First-principles data

We ran DFT-r2SCAN on Zr5Al in Cmmm and found that its cell volume per atom is 21.8 Å^3/atom.

When FrNiVF6 in Imma is calculated with r2SCAN+U shifted to the HSE06 gap, the direct absorption edge (α = 1 μm⁻¹) is 5.27 eV, the theoretical absorption onset energy minus bandgap is 1.56 eV, the direct absorption edge (α = 10 μm⁻¹) is 7.07 eV, the α_direct at λ = 589 nm is 0.00 per μm and the photovoltaic efficiency limit of a 0.5 μm film from direct optical transitions is 0.1 %.

We ran r2SCAN+U+rVV10 on ZnMnBr4 in R-3m and found that its average Bader volume of Zn is 11.6 Å^3, its average Bader volume of Mn is 11.9 Å^3 and its average Bader volume of Br is 32.9 Å^3.

When La2MgInN in P4/mmm is calculated with DFT-r2SCAN, the perceptual lightness L* is 76, the a* coordinate in CIELAB color space is 1, the colour coordinate b* is 2 and the CIE 1976 a,b chroma is 2.

We ran DFT-r2SCAN on BaZn2SbAs in P4/nmm and found that its distance between the nearest zinc and arsenic atoms is 2.64 Å, its distance between the nearest zinc and antimony atoms is 2.76 Å and its distance between the nearest barium and zinc atoms is 3.36 Å.

We ran DFT-r2SCAN on SrCaPd4In2 in P-6m2 and found that its interband part of Im ε(ω) at a photon energy of 0.5 eV is 78, its interband part of Im ε(ω) at a photon energy of 0.75 eV is 19, its interband part of Im ε(ω) at a photon energy of 1 eV is 8.1, its interband part of Im ε(ω) at a photon energy of 1.25 eV is 4.5, its interband part of Im ε(ω) at a photon energy of 1.5 eV is 3.5 and its interband part of Im ε(ω) at a photon energy of 2 eV is 7.4.

When La2Cu4InAl3 in P-4m2 is calculated with DFT-r2SCAN, the electron occupation of the 5s subshell per indium atom is 1.2, the centre of gravity of the occupied In 5s states with respect to the Fermi energy is -5.77 eV, the electron occupation of the 5p subshell per indium atom is 2.4, the centre of gravity of the occupied In 5p states with respect to the Fermi energy is -2.74 eV, the electron occupation of the 3p subshell per aluminum atom is 2.5 and the centre of gravity of the occupied Al 3p states with respect to the Fermi energy is -2.33 eV.

When Ba2Au6SiBi in R-3m is calculated with DFT-r2SCAN, the intraband plasma frequency is 3.12 eV, the square root of the mean-square Fermi velocity is 5.99 ×10⁵ m/s, the figure of merit ρ_0λ is 32.1 ×10⁻¹⁶ Ω m², the minimum unscreened plasma frequency is 2.45 eV, the max. plasma freq. is 3.41 eV and the ρλ product along the best axis is 27.2 ×10⁻¹⁶ Ω m².

We ran DFT-r2SCAN on ZrNi2Zn20 in Fd-3m and found that its D(E_F) is 0.29 per eV per atom.

We ran DFT-r2SCAN on SrNi in Cmcm and found that its interband part of Im ε(ω) at a photon energy of 3 eV is 9.2 and its interband part of Im ε(ω) at a photon energy of 5 eV is 2.7.

When Sc3CI5 in P-1 is calculated with r2SCAN+rVV10, the smallest carbon–carbon separation d_min is 1.41 Å, the distance between the nearest scandium and carbon atoms is 2.05 Å and the distance between the nearest scandium and iodine atoms is 2.84 Å.

When TiMoSn4 in I4/mcm is calculated with DFT-r2SCAN, the unsigned quadrupole coupling constant (QCC) of Mo is 1.27 MHz, the maximum molybdenum nuclear quadrupole resonance (NQR) frequency is 0.381 MHz, the electric field gradient V_zz at Sn is -17.8 ×10²¹ V/m² and the asymmetry parameter η of the Sn EFG tensor is 0.32.

We ran DFT-r2SCAN on BiRhO3 in R3c and found that its average electron effective mass is 1.10 mₑ.

We ran DFT-r2SCAN on Zr2Ru5GaSi2 in P4/mbm and found that its reflectance (λ = 450 nm) is 51 %, its reflectance (λ = 550 nm) is 50 %, its reflectance (λ = 633 nm) is 52 % and its reflectance (λ = 650 nm) is 53 %.

We ran DFT-r2SCAN on Ni3GaAl2 in P4/mmm and found that its electron occupation of the 3d subshell per nickel atom is 9.0, its centre of gravity of the occupied Ni 3d states with respect to the Fermi energy is -2.34 eV, its electron occupation of the 4s subshell per gallium atom is 1.1, its centre of gravity of the occupied Ga 4s states with respect to the Fermi energy is -7.91 eV, its electron occupation of the 4p subshell per gallium atom is 2.4 and its centre of gravity of the occupied Ga 4p states with respect to the Fermi energy is -4.76 eV.

We ran DFT-r2SCAN on the 151Eu Mössbauer spectrum of CeEuCo4Si4 in P4/mmm and found that its europium isomer shift referenced to EuF3 is -5.1 mm/s, its Eu quadrupole coupling constant is -10.00 mm/s, its electric field gradient V_zz at Eu is -7.95 ×10²¹ V/m² and its asymmetry parameter η of the Eu EFG tensor is 0.00.